compound, space group, system, method, remark, result
ordered Mg0.125Cd0.125Zn0.75S, P-42m, "neutral Zn vacancy defect (VZn) (site 1 of 3), 32-atom cell", SOGGA, "doubtful: the moment doesn't fit the electron count, so bands are partly filled on this k-mesh", net spin moment of the cell 1.174 μB; largest spin moment on one atom 0.168 μB
InPd3, Pm-3m, "Cr substituting for In (CrIn), 1 in 8", v2-sregTM, doubtful, net spin moment of the cell 2.283 μB
TiCr2O4, Fddd, "neutral O self-interstitial (O_i), 28-atom cell", DFT (LDA), -, net spin moment of the cell 0.000 μB; largest spin moment on one atom 3.652 μB
TlYNa2Br6, R3, "neutral Br vacancy defect (VBr) (site 1 of 2), 40-atom cell", DFT (LDA), -, net spin moment of the cell 1 μB; largest spin moment on one atom 0.444 μB
VCaF4, I41md, "Cl substituting for F (Cl_F) (next to 1 Ca and 2 V), 1 in 16", DFT-r2SCAN, -, net spin moment of the cell 12 μB; largest spin moment on one atom 2.444 μB
BaPbHf2O6, Amm2, "In substituting for Pb, 1 in 4", r2SCAN+rVV10, -, net spin moment of the cell 1 μB; largest spin moment on one atom 0.225 μB
zinc-blende aluminum nitride, -, "Hf substituting for Al (HfAl), 3.7% Hf", DFT-PBEsol, doubtful, net spin moment of the cell 0.333 μB; largest spin moment on one atom 0.015 μB
4H-germanium, P63/mmc, "substitutional Ir (IrGe) (site 2 of 2), 1 in 32", TM, doubtful, net spin moment of the cell 0.219 μB; largest spin moment on one atom 0.057 μB
Zn2MgTe3, Cmc21, "neutral Mg vacancy defect (VMg), 24-atom cell", DFT-r2SCAN, "doubtful: the moment doesn't fit the electron count, so bands are partly filled on this k-mesh", net spin moment of the cell 1.318 μB; largest spin moment on one atom 0.187 μB
Sr2SnI6, R-3m, "neutral H interstitial, 36-atom cell", r2SCAN+rVV10, -, net spin moment of the cell 1 μB; largest spin moment on one atom 0.472 μB
Ca3BPO3, P63/mmc, "Se substituting for P (SeP), 1 in 6", DFT-r2SCAN, "doubtful: the moment doesn't fit the electron count, so bands are partly filled on this k-mesh", net spin moment of the cell 0.889 μB; largest spin moment on one atom 0.026 μB
Al2GaIn3P6, Pm, "neutral Al vacancy defect (VAl) (site 2 of 2), 24-atom cell", rMGGAC, "doubtful: the moment doesn't fit the electron count, so bands are partly filled on this k-mesh", net spin moment of the cell 0.775 μB; largest spin moment on one atom 0.321 μB
triclinic bismuth tantalate, -, "Zr substituting for Ta (ZrTa) (site 2 of 2), 1 in 4", BLYP, -, net spin moment of the cell 0.917 μB; largest spin moment on one atom 0.193 μB
VTa2O6, C2/m, "Cl substituting for O (Cl_O) (next to 1 Ta), 1 in 24", r2SCAN+D3(BJ), "doubtful: the cells may be in different spin or electronic states, so their differences needn't come from the stated change", net spin moment of the cell 13 μB
AgNiSO4F, P-1, "neutral O vacancy (site 2 of 4), 32-atom cell", AM05, -, net spin moment of the cell 0.000 μB; largest spin moment on one atom 1.582 μB
NbTa2SbO10, Cm, "N substituting for O (NO) (site 2 of 8), 5% N", DFT-PBEsol, -, net spin moment of the cell 1 μB; largest spin moment on one atom 0.504 μB